Calculated properties

compound; case; method; remark; result
Cu-on-Ga substitutional defect near the amorphous Al2O3/amorphous InGa3Zn2O8 heterointerface; 0.4 Å into the amorphous InGa3Zn2O8 from interface 1, at a site bonded to 4 O; TASK; "one site in one model; one charge is only metastable; the glass itself may hold the carrier; includes a wider rearrangement of the stack; not converged with the cell's size; its depth differs with its charge"; (+3/0) charge transition level above the VBM of amorphous InGa3Zn2O8 -0.09 eV
N-on-O substitutional defect near the amorphous HfO2/amorphous InGa3Zn2O8 heterointerface; 0.6 Å into the amorphous InGa3Zn2O8 from interface 1, at a site bonded to 1 Ga + 1 Hf + 1 Zn; DFT-r2SCAN; "one site in one model; a metastable level in HSE06; the glass itself may hold the carrier; includes a wider rearrangement of the stack; not converged with the cell's size; the same calculation in HSE06 missed its lab check"; (+4/+3) charge transition level above the VBM of amorphous InGa3Zn2O8 1.14 eV